Computed values

We ran WC on monoclinic ZrTi2Pt3GeSi2 [Cm] (remark: doubtful: it includes the strain energy of another functional's geometry) and found that its energy of mixing ΔE_mix (reference states: Ti3Pt3GeSi2 and Zr3Pt3GeSi2, both in space group Imm2) is 10.32 meV/atom.